DFT results

Zn4SnSiO8 (I-4)
functional: HSE06 hybrid DFT
calculated minimum vertical band gap: 3.663 eV

InAl4P3As2 (Imm2)
functional: DFT-LDA
formation energy: -0.5 eV/atom

ZrGaAl2 (I4/mmm)
functional: WC
density of states N(E) averaged over approximately E_F ± 0.2 eV: 0.313 states/eV per atom
Fermi velocity averaged over the Fermi surface: 6.648 10⁵ m/s

Zn2Si (Fm-3m)
functional: WC
average volume per atom: 16 Å³ per atom

CdMgSSe (P-4m2)
functional: GW (G0W0 from r2SCAN)
calculated band-gap energy: 3.1 eV

SrTiNb2O8 (C2/m)
functional: HSE12s
calculated minimum vertical band gap: 4.949 eV
G_H: 32.66 GPa
Young's modulus (Voigt–Reuss–Hill average): 82.53 GPa
Voigt-Reuss-Hill Poisson ratio ν_VRH: 0.263
polycrystalline longitudinal elastic wave velocity v_l: 5.064 km/s
isotropic aggregate V_S: 2.870 km/s

Nb4Co3Ir (I4/mmm), -4.5% uniaxial strain along [110]
functional: r2SCAN meta-GGA
average volume per atom: 14 Å³ per atom

SrAgRhH6 (F-43m), on the lattice of CaAgRhH6
functional: r2SCAN meta-GGA
ε_s: 9

Ga3AlP2Sb2 (Cmm2), on the lattice of Ga3AlP2As2
functional: r2SCAN meta-GGA
nearest-neighbor distance averaged over all atoms: 2.363 angstrom
mean bond length between the Sb site and its 4 nearest neighbours: 2.507 angstrom

Sc2AsPSe8 (P1), on the lattice of Au2AsPSe8
functional: B3LYP
remark: doubtful
calculated minimum vertical band gap: 1.069 eV

Mg2Zn2S3Se (P3m1), +2% uniaxial strain along [11-20], other dimensions held
functional: r2SCAN+D4
mean high-frequency relative permittivity: 4.736
direction-averaged n(0): 2.176

SrLa2YRu (P4/mmm)
functional: MACE-MPA-0 (machine-learned potential)
C44: 17.23 GPa
Voigt-Reuss-Hill Poisson ratio ν_VRH: 0.319
polycrystalline longitudinal elastic wave velocity v_l: 3.741 km/s
isotropic aggregate V_S: 1.929 km/s
Debye characteristic temperature from elastic data: 195.0 K